Computed values

Task: estimate the rev-vdW-DF2 result for an ordered monolayer of the amine C18H39N (R-NH2 → RNH2*, R = octadecyl) on Ru(0001) (clean surface) (areal density 3.97 nm⁻², 1-molecule supercell) (remark: this kind of calculation missed its lab check; such tilts were far too large).
Answer: tilt of the tails from the surface normal 46 degrees

Task: estimate the rev-vdW-DF2 result for an ordered monolayer of the carboxylic acid C9H18O2 (R-COOH → RCOO* + H*, R = octyl, H* on a surface anion) on bare MgO(100) surface (areal density 3.79 nm⁻², 1-molecule supercell) (remark: this kind of calculation missed its lab check; such tilts were far too large).
Answer: tilt of the tails from the surface normal 49 degrees

Q: What does rev-vdW-DF2 give for an ordered monolayer of the carboxylic acid C5H10O2 (R-COOH → RCOO* + ½ H2, R = butyl) on Re(0001) (clean surface) (areal density 5.08 nm⁻², 1-molecule supercell) (remark: this kind of calculation missed its lab check; such tilts were far too large)?
A: The tilt of the tails from the surface normal is 33 degrees.

Task: estimate the rev-vdW-DF2 result for an ordered monolayer of the amine C10H6F17N (R-NH2 → RNH2*, R = 1H,1H,2H,2H-perfluorodecyl) on bare GaN(10-10) (3.04 molecules per nm², 1 per cell) (remark: this kind of calculation missed its lab check; such tilts were far too large; protons moved, so the layer isn't quite the equation's product).
Answer: tilt of the tails from the surface normal 36 degrees

Q: What does rev-vdW-DF2 give for an ordered monolayer of the carboxylic acid C13H26O2 (R-COOH → RCOO* + ½ H2, R = dodecyl) on Al(111) (clean surface) (areal density 3.63 nm⁻², 1-molecule supercell) (remark: this kind of calculation missed its lab check; such tilts were far too large)?
A: The tilt of the tails from the surface normal is 51 degrees.

Task: estimate the rev-vdW-DF2 result for an ordered monolayer of the carboxylic acid C9H18O2 (R-COOH → RCOO* + ½ H2, R = octyl) on Ni(111) (clean surface) (areal density 4.81 nm⁻², 1-molecule supercell) (remark: this kind of calculation missed its lab check; such tilts were far too large).
Answer: tilt of the tails from the surface normal 31 degrees

Q: What does rev-vdW-DF2 give for an ordered monolayer of the carboxylic acid C11H5F17O2 (R-COOH → RCOO* + ½ H2, R = 1H,1H,2H,2H-perfluorodecyl) on Ir(111) (clean surface) (areal density 2.24 nm⁻², 1-molecule supercell) (remark: this kind of calculation missed its lab check; such tilts were far too large)?
A: The tilt of the tails from the surface normal is 58 degrees.